Relaxed structures from a DFT study of Ge on In's site at the In core of the 30° Shockley partial in InP (F-43m)

They can include metastable forms and reference structures, such as a clean host or a free molecule. Learned potentials proposed many of the starting structures, and made any amorphous part.

The defect in the dipole's cell (GeIn287P288, charge +1), relaxed in r2SCAN:
576
Lattice="22.3452 -20.4671 0.9988 21.172 20.4671 -0.9253 0 0 16.707" pbc="T T T"
P 13.006 9.792 -0.404
P 27.514 9.776 -0.255
In 15.433 10.638 -0.281
In 29.914 10.627 -0.343
P 15.464 13.204 -0.262
P 17.894 6.391 -0.227
P 25.145 6.372 -0.192
In 20.313 7.229 -0.191
In 27.548 7.224 -0.249
P 20.284 9.784 -0.209
In 22.698 10.629 -0.203
P 22.7 13.186 -0.166
In 17.893 14.041 -0.176
In 25.106 14.034 -0.2
In 25.213 3.817 -0.123
P 17.965 16.6 -0.081
P 25.13 16.59 -0.117
In 20.389 17.47 -0.062
In 15.86 0.442 0.037
In 22.953 0.415 0.032
P 13.523 -0.481 0.142
In 13.55 -3.037 0.294
In 27.989 -2.99 0.253
P 30.53 -7.223 0.393
P 32.973 -3.744 0.36
In 11.178 -6.571 0.484
In 32.95 -6.333 0.486
P 11.228 -4.055 0.495
P 8.741 -7.296 0.619
In 6.348 -3.009 0.737
In 35.4 -2.93 0.827
P 6.391 -0.445 0.87
Ge 33.534 0.7 0.925
In 4.057 0.469 0.988
P 42.944 -0.436 1.092
In 40.553 0.436 1.16
P 4.409 3.003 1.244
P 35.612 -0.361 1.315
In 6.861 3.833 1.305
P 6.923 6.391 1.421
In 35.955 3.844 1.484
P 35.959 6.398 1.549
P 9.974 -0.64 1.632
In 9.361 7.207 1.617
P 11.892 2.921 1.718
P 33.564 2.958 1.669
In 31.137 7.292 1.734
P 31.133 9.832 1.741
In 11.796 10.677 1.665
In 14.302 3.827 1.845
P 14.244 6.385 1.764
P 28.76 6.382 1.832
In 16.668 7.233 1.85
P 16.652 9.792 1.818
In 26.312 10.626 1.842
In 28.83 3.823 1.881
P 21.524 6.378 1.905
In 23.936 7.224 1.896
P 23.904 9.78 1.883
In 19.074 10.633 1.878
P 19.093 13.192 1.915
P 26.305 13.182 1.875
In 21.508 14.045 1.932
P 31.592 -0.292 1.98
P 19.185 2.978 1.957
P 26.431 2.971 1.967
In 21.597 3.823 1.975
P 21.566 16.603 2.023
In 23.978 17.468 1.997
P 24.173 -0.443 2.13
In 12.243 0.41 2.144
In 19.354 0.429 2.138
In 26.565 0.42 2.124
In 21.939 -16.612 2.245
P 16.952 -0.425 2.187
P 19.527 -17.474 2.292
P 22.011 -14.054 2.333
In 24.428 -13.2 2.34
In 21.994 -6.394 2.342
P 21.929 -3.838 2.266
In 17.105 -2.979 2.3
In 24.341 -2.994 2.279
In 17.192 -13.208 2.394
P 17.197 -10.652 2.424
P 24.457 -10.638 2.372
In 19.607 -9.799 2.375
In 26.879 -9.785 2.418
P 19.583 -7.242 2.358
P 26.886 -7.218 2.386
In 14.755 -6.403 2.448
P 14.711 -3.847 2.409
P 29.3 -3.765 2.358
In 31.738 -2.865 2.4
In 29.31 -6.344 2.46
In 9.963 -3.105 2.477
P 31.729 -10.682 2.562
In 12.376 -9.817 2.569
P 12.359 -7.269 2.609
P 34.162 -7.211 2.603
In 7.535 -6.443 2.715
In 36.596 -6.388 2.811
P 7.559 -3.89 2.775
In 7.82 0.428 2.803
P 36.652 -3.82 2.894
In 39.101 -2.996 3.006
P 2.971 -0.439 3.095
P 39.331 -0.443 3.215
In 0.584 0.438 3.15
In 36.956 0.435 3.406
P 8.134 2.928 3.378
P 37.101 2.999 3.58
In 10.592 3.725 3.746
P 10.584 6.31 3.728
In 34.773 7.252 3.657
In 32.41 3.86 3.85
P 32.371 6.414 3.766
In 13 7.215 3.834
P 13.006 9.79 3.771
In 29.924 10.659 3.838
In 27.554 7.231 3.922
P 27.526 9.788 3.92
In 15.43 10.643 3.895
P 15.453 13.209 3.913
P 15.526 2.972 3.97
P 30.03 2.974 3.969
In 17.951 3.821 4.028
In 25.222 3.826 4.046
P 17.886 6.38 3.951
P 25.15 6.381 3.983
In 20.306 7.226 3.987
P 20.285 9.784 3.969
In 22.699 10.635 3.974
P 22.713 13.195 4.011
In 17.88 14.046 4.002
In 25.124 14.052 3.977
P 22.821 2.972 4.07
P 17.94 16.605 4.098
P 25.188 16.614 4.06
In 20.364 17.464 4.119
P 20.585 -0.436 4.216
P 27.841 -0.429 4.189
In 15.662 0.427 4.237
In 22.977 0.42 4.207
In 30.27 0.426 4.169
P 23.131 -17.472 4.33
In 25.553 -16.61 4.338
In 20.721 -2.988 4.35
In 18.329 -16.613 4.396
P 25.631 -14.052 4.432
In 20.803 -13.2 4.427
P 23.219 -7.234 4.435
In 18.379 -6.395 4.449
P 18.32 -3.841 4.381
P 25.585 -3.833 4.377
In 28.003 -2.976 4.419
P 13.223 -0.435 4.369
P 18.394 -14.055 4.47
In 28.056 -13.205 4.499
P 20.819 -10.642 4.461
P 28.094 -10.641 4.517
In 16.002 -9.805 4.523
In 23.234 -9.792 4.455
P 15.976 -7.253 4.517
In 25.639 -6.391 4.462
In 13.477 -2.986 4.475
P 13.603 -10.672 4.615
In 30.52 -9.788 4.627
P 30.538 -7.211 4.566
P 33.001 -3.707 4.558
In 11.115 -6.359 4.671
In 32.952 -6.294 4.659
P 11.059 -3.769 4.688
In 33.539 0.599 4.689
P 8.734 -7.258 4.798
In 6.433 -3.003 4.906
In 35.469 -2.948 5.004
P 6.729 -0.441 4.997
In 4.283 0.427 5.138
P 42.88 -0.443 5.278
In 40.495 0.429 5.345
P 4.442 2.982 5.411
P 35.782 -0.455 5.459
In 6.882 3.817 5.462
P 6.932 6.38 5.583
In 35.913 3.911 5.68
P 35.981 6.454 5.739
In 9.363 7.208 5.785
In 11.793 10.676 5.837
P 11.841 2.887 5.925
P 33.589 2.985 5.891
P 14.23 6.362 5.945
In 31.162 7.256 5.869
P 31.139 9.805 5.898
In 14.274 3.797 6.034
In 28.821 3.829 6.05
P 28.767 6.385 6
In 16.656 7.223 6.026
P 16.645 9.787 5.994
In 26.309 10.621 6.014
P 19.189 2.978 6.128
P 26.428 2.967 6.138
In 21.599 3.824 6.144
P 21.525 6.378 6.08
In 23.935 7.223 6.07
P 23.902 9.778 6.058
In 19.068 10.632 6.054
P 19.088 13.193 6.088
P 26.299 13.175 6.056
In 21.506 14.046 6.104
P 21.566 16.606 6.192
In 23.979 17.479 6.157
P 16.968 -0.437 6.283
P 24.191 -0.439 6.302
P 31.559 -0.346 6.281
In 19.36 0.427 6.273
In 26.593 0.414 6.261
In 21.928 -16.613 6.425
P 21.937 -3.833 6.449
P 19.519 -17.481 6.468
P 22.002 -14.056 6.509
In 24.417 -13.198 6.518
P 24.447 -10.641 6.547
P 19.588 -7.231 6.542
In 22.001 -6.388 6.52
P 14.71 -3.859 6.534
P 29.259 -3.82 6.529
In 17.102 -2.988 6.455
In 24.351 -2.991 6.452
In 17.212 -13.182 6.572
P 17.208 -10.63 6.61
In 19.617 -9.786 6.555
In 26.869 -9.797 6.596
P 26.867 -7.237 6.563
In 14.759 -6.414 6.603
In 29.289 -6.38 6.635
In 31.662 -2.869 6.568
In 12.104 0.402 6.565
P 31.728 -10.682 6.733
In 12.377 -9.831 6.694
P 12.361 -7.283 6.694
P 34.161 -7.214 6.771
In 7.529 -6.455 6.908
In 9.928 -3.104 6.917
In 36.596 -6.407 7.006
P 7.529 -3.908 6.998
P 36.658 -3.848 7.101
In 39.094 -2.995 7.199
P 2.986 -0.425 7.191
In 7.68 0.445 7.229
In 0.585 0.436 7.283
P 39.337 -0.445 7.446
In 36.957 0.456 7.517
P 8.09 2.964 7.578
P 9.931 -0.63 7.741
P 37.113 3.007 7.734
In 34.763 7.297 7.829
In 10.561 3.745 7.941
In 32.374 3.923 7.904
P 10.574 6.324 7.905
P 13.005 9.792 7.945
P 32.357 6.468 7.964
In 12.996 7.218 8.01
In 29.921 10.617 8.004
P 15.556 2.976 8.143
P 30.018 2.989 8.147
P 17.893 6.392 8.126
In 27.551 7.224 8.091
P 20.283 9.785 8.144
P 27.517 9.776 8.093
In 15.432 10.637 8.078
P 15.46 13.203 8.104
In 30.148 0.427 8.233
P 22.808 2.967 8.244
In 17.968 3.84 8.199
In 25.21 3.817 8.216
P 25.147 6.372 8.156
In 20.312 7.229 8.162
In 22.697 10.629 8.15
P 22.699 13.186 8.187
In 17.886 14.047 8.182
In 25.105 14.034 8.153
P 25.13 16.589 8.236
P 17.954 16.608 8.281
In 20.382 17.471 8.299
P 20.547 -0.429 8.391
P 27.769 -0.444 8.384
In 15.859 0.442 8.39
In 22.955 0.414 8.371
P 23.134 -17.476 8.501
In 25.559 -16.616 8.499
In 20.707 -2.982 8.523
P 13.522 -0.482 8.495
In 18.343 -16.612 8.573
P 18.398 -14.055 8.648
P 25.63 -14.058 8.599
In 20.807 -13.201 8.607
P 20.821 -10.644 8.639
In 23.235 -9.796 8.635
P 23.217 -7.24 8.613
In 18.368 -6.385 8.627
In 25.635 -6.397 8.639
P 18.299 -3.829 8.559
P 25.578 -3.841 8.557
In 13.55 -3.038 8.647
In 27.997 -2.991 8.586
In 28.06 -13.224 8.668
P 28.09 -10.657 8.691
In 15.99 -9.787 8.701
P 15.959 -7.233 8.699
P 30.526 -7.231 8.744
P 32.964 -3.751 8.715
P 13.578 -10.619 8.797
In 30.516 -9.806 8.805
In 11.179 -6.574 8.835
In 32.945 -6.336 8.835
P 11.228 -4.057 8.847
P 8.744 -7.304 8.969
In 6.348 -3.009 9.091
In 35.407 -3.005 9.175
P 6.39 -0.445 9.225
In 4.056 0.467 9.345
P 42.929 -0.436 9.466
In 40.53 0.43 9.541
P 35.707 -0.452 9.582
P 4.407 3.001 9.598
In 6.86 3.831 9.658
In 35.978 3.915 9.836
P 6.921 6.388 9.774
In 33.525 0.667 9.931
P 35.972 6.453 9.9
P 9.975 -0.641 9.985
P 33.558 3.145 10.039
In 9.359 7.202 9.97
In 11.794 10.666 10.017
P 11.892 2.921 10.071
P 14.243 6.384 10.116
In 31.147 7.278 10.065
P 31.136 9.823 10.09
In 14.302 3.827 10.198
In 28.797 3.846 10.213
P 28.758 6.398 10.181
In 16.667 7.231 10.205
In 23.937 7.222 10.245
P 16.652 9.791 10.176
P 23.906 9.778 10.234
In 19.074 10.632 10.232
In 26.314 10.624 10.191
P 26.307 13.18 10.226
P 19.185 2.977 10.308
P 26.414 2.97 10.313
In 21.598 3.822 10.325
P 21.526 6.377 10.257
P 19.093 13.191 10.266
In 21.509 14.043 10.286
P 31.361 -0.445 10.397
In 26.548 0.419 10.446
P 21.568 16.601 10.377
In 23.98 17.467 10.351
P 16.953 -0.425 10.539
P 24.16 -0.445 10.474
In 12.243 0.409 10.497
In 19.355 0.428 10.487
In 21.938 -16.617 10.603
P 21.927 -3.838 10.618
In 24.339 -2.996 10.625
P 19.525 -17.479 10.652
P 22.006 -14.059 10.688
In 17.21 -13.183 10.743
In 24.423 -13.209 10.694
P 24.447 -10.649 10.725
In 19.613 -9.79 10.727
P 19.584 -7.236 10.711
P 26.862 -7.243 10.74
In 21.995 -6.392 10.693
P 29.247 -3.827 10.712
In 17.105 -2.979 10.653
P 17.204 -10.633 10.777
In 26.869 -9.805 10.771
In 14.755 -6.403 10.801
In 29.284 -6.393 10.813
P 14.711 -3.847 10.762
In 9.964 -3.107 10.829
In 31.68 -2.987 10.767
P 31.726 -10.688 10.915
In 12.377 -9.819 10.92
P 12.359 -7.27 10.963
P 34.159 -7.224 10.953
In 7.538 -6.447 11.065
P 7.561 -3.894 11.127
In 36.589 -6.396 11.184
In 7.823 0.428 11.156
P 36.632 -3.826 11.285
In 39.079 -2.998 11.367
P 2.971 -0.441 11.454
In 0.584 0.435 11.511
P 39.252 -0.435 11.6
In 36.869 0.473 11.743
P 8.135 2.928 11.731
P 37.089 3.019 11.93
In 34.773 7.258 12.015
In 10.593 3.724 12.099
P 10.584 6.31 12.082
P 32.357 6.45 12.142
P 13.006 9.787 12.126
In 32.33 3.911 12.161
In 13.001 7.212 12.188
In 29.927 10.655 12.186
P 15.527 2.971 12.324
P 29.978 2.999 12.317
P 17.888 6.377 12.304
P 25.149 6.381 12.336
In 20.308 7.223 12.34
In 27.551 7.237 12.276
P 20.287 9.781 12.321
P 27.526 9.791 12.273
In 15.43 10.64 12.254
In 22.702 10.632 12.327
P 15.454 13.208 12.278
In 25.127 14.049 12.329
P 22.817 2.971 12.423
In 17.954 3.819 12.382
In 25.216 3.827 12.4
P 22.717 13.192 12.363
In 17.883 14.041 12.353
P 17.944 16.602 12.445
P 25.192 16.611 12.411
P 27.758 -0.447 12.545
In 30.127 0.461 12.45
In 20.368 17.463 12.471
P 20.581 -0.438 12.568
In 15.664 0.426 12.59
In 22.972 0.419 12.557
P 23.133 -17.475 12.687
In 18.335 -16.611 12.75
In 25.554 -16.613 12.693
P 18.319 -3.841 12.735
P 25.566 -3.844 12.733
In 20.721 -2.99 12.703
P 13.224 -0.435 12.722
P 18.388 -14.054 12.825
P 25.628 -14.057 12.787
In 20.801 -13.202 12.781
P 20.814 -10.644 12.815
In 23.23 -9.798 12.81
P 23.209 -7.24 12.789
In 18.378 -6.395 12.803
In 25.628 -6.402 12.816
In 13.477 -2.986 12.829
In 27.982 -2.994 12.771
In 28.053 -13.213 12.854
P 28.088 -10.651 12.871
In 16 -9.802 12.878
P 15.975 -7.251 12.872
P 30.525 -7.232 12.923
P 32.973 -3.759 12.918
P 13.6 -10.667 12.973
In 30.516 -9.806 12.983
In 11.116 -6.36 13.024
In 32.947 -6.344 13.018
P 11.06 -3.769 13.041
P 8.736 -7.26 13.149
In 6.437 -3.005 13.258
P 6.736 -0.444 13.35
In 35.41 -2.939 13.375
In 4.292 0.426 13.489
P 42.862 -0.442 13.632
In 40.473 0.43 13.695
P 35.587 -0.391 13.813
P 4.446 2.981 13.765
In 6.885 3.817 13.817
P 6.933 6.38 13.938
In 35.938 3.905 14.051
P 35.972 6.446 14.099
In 9.364 7.207 14.14
P 33.53 3.135 14.244
In 31.145 7.276 14.241
In 11.797 10.669 14.195
P 11.842 2.887 14.279
P 14.231 6.361 14.299
P 16.649 9.782 14.347
P 31.134 9.821 14.26
In 14.275 3.796 14.387
In 28.806 3.839 14.433
P 21.526 6.377 14.434
P 28.758 6.392 14.36
In 16.658 7.219 14.379
In 23.936 7.222 14.425
P 23.903 9.777 14.413
In 19.072 10.628 14.405
In 26.31 10.621 14.369
P 19.094 13.189 14.438
P 26.3 13.174 14.411
P 31.268 -0.46 14.545
P 19.19 2.976 14.483
P 26.418 2.969 14.496
In 21.601 3.822 14.502
In 21.511 14.044 14.455
P 21.573 16.604 14.54
In 23.984 17.477 14.507
P 16.969 -0.437 14.638
In 19.363 0.426 14.629
In 26.564 0.418 14.633
P 24.169 -0.442 14.662
P 19.517 -17.484 14.822
In 21.929 -16.615 14.778
P 21.93 -3.837 14.805
In 17.102 -2.989 14.81
In 24.342 -2.994 14.81
P 21.998 -14.058 14.864
In 17.207 -13.186 14.928
In 24.414 -13.202 14.872
P 24.441 -10.645 14.902
In 19.613 -9.79 14.91
P 19.584 -7.235 14.897
P 26.854 -7.247 14.918
In 21.996 -6.392 14.876
P 14.71 -3.858 14.888
P 29.222 -3.843 14.891
In 31.637 -2.973 14.933
In 12.105 0.402 14.918
In 33.48 0.679 14.856
P 17.203 -10.634 14.964
In 26.864 -9.806 14.951
In 14.759 -6.413 14.958
In 29.276 -6.403 14.991
P 31.729 -10.683 15.091
In 12.376 -9.828 15.053
P 12.361 -7.281 15.051
P 34.165 -7.221 15.133
In 7.53 -6.456 15.26
In 9.928 -3.104 15.27
In 36.593 -6.386 15.36
P 7.53 -3.909 15.351
P 36.644 -3.814 15.458
In 39.101 -3.013 15.547
P 2.993 -0.426 15.538
In 0.595 0.438 15.622
In 7.683 0.445 15.582
P 39.312 -0.459 15.793
In 36.929 0.393 15.902
P 8.092 2.965 15.933
P 9.933 -0.63 16.096
P 37.113 2.961 16.087
In 34.769 7.297 16.2
In 10.562 3.745 16.295
P 10.576 6.325 16.261
P 32.351 6.502 16.338
In 32.368 3.978 16.359
In 12.997 7.218 16.365
P 15.556 2.976 16.498
P 30.027 2.975 16.497
P 22.811 2.967 16.604
In 17.969 3.838 16.554
P 27.745 -0.447 16.748
In 30.123 0.401 16.662
P 20.546 -0.43 16.751
P 23.138 -17.475 16.852
In 18.335 -16.619 16.924
In 25.563 -16.613 16.851
P 18.298 -3.831 16.914
P 25.573 -3.842 16.915
In 20.705 -2.982 16.88
P 18.39 -14.063 17.002
P 25.633 -14.056 16.952
In 20.8 -13.205 16.962
In 28.062 -13.22 17.022
P 28.093 -10.653 17.046
P 20.817 -10.648 16.993
In 23.232 -9.798 16.991
P 23.215 -7.241 16.969
In 18.367 -6.387 16.983
In 25.633 -6.398 16.998
In 15.99 -9.789 17.058
P 15.959 -7.235 17.054
P 13.579 -10.62 17.155
In 30.518 -9.801 17.161
